We ran rev-vdW-DF2 on a sheet of W2S3Se (Cm) (2 layers) and found that its cleavage energy is 0.4 J/m².

When tetragonal SnSiO4 (I4_1md) is calculated with GGA-PBEsol, the energy of formation is -2.2 eV per atom.

When the (11-20) surface of AlB2-type VB2 (P6/mmm) (6.0 Å film) is calculated with GGA-PBEsol, the density of states within about 0.2 eV of the Fermi level is 0.343 states/eV per atom.

We ran PBE+D3(BJ) on a neutral Mo self-interstitial (Mo(i)) in hexagonal WMoS4 (P-6m2) (24-atom supercell, referenced to the pure elements) and found that its defect formation energy is 2.3 eV.

We ran revPBE on a (1 1 0)-oriented tetragonal LaB5P surface (P4mm) (11.9 Å thick) (remark: doubtful: the cells may differ in a second way, such as a distortion that only some of them made, so their differences needn't come from the stated change) and found that its density of states within about 0.2 eV of the Fermi level is 0.120 states/eV per atom.

We ran GGA-PBEsol on P replacing O (P(O)) (site 1 of 3) in orthorhombic Ta2O5 (Cmmm) (1 of 20 replaced) and found that its lattice constant a is 3.871 Å, its lattice constant b is 12.92 Å, its lattice constant c is 3.962 Å, its mean distance from the doped site to its 2 nearest neighbours is 2.021 Å and its change in volume per atom is 2.363 %.

We ran optB88-vdW on monoclinic In3GaSe4 (Pm) and found that its energy of formation is -0.5 eV per atom.

We ran LDA on an atomically thin sheet of tetragonal PbO (P4/nmm) (4-layer-thick film) and found that its ionization potential is 4.5 eV.